We ran SevenNet-0 (machine-learned potential) on La2AuHgSi2 (P-6m2) (remark: without LO-TO splitting) and found that its highest zone-center phonon frequency is 267 cm-1.
When a freestanding sheet of ordered AlSe0.5S0.5 is calculated with DFT (PBEsol), the electron affinity is 4.04 eV.